Calculated properties

Crystal & Space group & System & Functional & Remark & Interaction energy of the pair (negative for attraction) [eV] \\
\hline
tetragonal Ca$_5$LaAg$_4$Ga$_2$ & I4mm & far pair & TM & doubtful: it includes the strain energy of another functional's geometry & -0.298 \\
Bi6As2SbS11 & Cm & middle pair & PET-OMat-S+D3(BJ) (machine-learned potential) & doubtful: the cell's symmetry or starting geometry may have kept it from a lower structure & -0.361 \\
monoclinic Ge$_2$MgSb$_7$Te$_{14}$ & Pm & close pair & rVV10 & doubtful & 0.154 \\
monoclinic Ta$_6$SbAs$_8$P$_3$ & Cm & far pair & r²SCAN & doubtful: the reference from which the result counts may be unsound & -0.045 \\
triclinic SrMo$_6$PS$_7$ & P1 & middle pair & HSEsol & doubtful: it includes the strain energy of another functional's geometry & -0.836 \\
Be8PO7 & Cc & middle pair & GGA-PBEsol & doubtful: the cell, or its vacuum, may be too small for this result & -1.267 \\
triclinic Ba$_4$Te$_2$PS$_7$ & P1 & close pair & GGA-PBEsol & doubtful: the reference from which the result counts may be unsound & -3.973 \\
ZnIn5As5Sb & C2 & close pair & GGA-PBEsol & doubtful: the reference from which the result counts may be unsound & -0.026 \\
triclinic Au$_2$SiSb$_5$Se$_6$ & P1 & close pair & GGA-PBEsol & doubtful: the reference from which the result counts may be unsound & -0.102 \\
triclinic Nb$_{10}$LiGa$_7$ & P1 & middle pair & SOGGA & doubtful: it includes the strain energy of another functional's geometry & -0.004 \\
triclinic Zr$_7$TiCo$_4$ & P1 & middle pair & EAM (force field) & doubtful: it relaxed to a cell whose proportions differ from the given one's by over 8% & 0.038 \\
triclinic Zn$_4$NiP$_7$ & P1 & close pair & PET-OMat-S (machine-learned potential) & - & -1.204 \\
orthorhombic TaMo$_7$Ga$_4$C$_4$ & Aem2 & far pair & HSE & doubtful: it includes the strain energy of another functional's geometry & 0.012 \\
Ni5SbGe2S8 & I-4m2 & far pair & SevenNet-0 (machine-learned potential) & doubtful: it relaxed to a cell whose proportions differ from the given one's by over 8% & -0.105 \\
rhombohedral Al$_2$Fe$_{25}$ & R$\bar{3}$m & far pair & HSE & doubtful: it includes the strain energy of another functional's geometry & 50.59 \\
Zr2ZnPd8Ag & I4mm & far pair & GGA-PBEsol & doubtful: the result may have an error that comes from the set-up or the analysis & -0.886 \\
triclinic Hg$_{13}$Bi$_2$Se$_9$Te$_6$ & P1 & far pair & GGA-PBEsol & doubtful & 0.093 \\
MgCd5Zn6S9Se3 & Cm & close pair & GGA-PBEsol & - & 0.016 \\
orthorhombic Ca$_4$Ta$_4$SO$_{13}$ & Pmma & far pair & sX-LDA & doubtful: it includes the strain energy of another functional's geometry & 0.437 \\
trigonal Nb$_3$W$_9$S$_{16}$Cl$_2$Te$_6$ & P3 & close pair & r²SCAN & doubtful: it includes the strain energy of another functional's geometry & 0.601 \\
orthorhombic Fe$_8$Co$_2$Ni$_5$Pt & Fmm2 & close pair & EAM (force field) & doubtful: it relaxed to a cell whose proportions differ from the given one's by over 8% & 0.009 \\
triclinic Ti$_2$Cu$_2$Al$_{11}$Ga & P1 & far pair & CHGNet 0.3.0 (machine-learned potential) & doubtful: the cells may differ in a second way, such as a distortion that only some of them made, so their differences needn't come from the stated change & -0.016 \\
monoclinic Ag$_9$Cu$_9$Al$_{16}$In$_2$ & Cm & close pair & PET-OMat-S (machine-learned potential) & - & -0.152 \\
triclinic PdB$_{11}$Si$_4$ & P1 & middle pair & GGA-PBEsol & doubtful: the reference from which the result counts may be unsound & -2.454 \\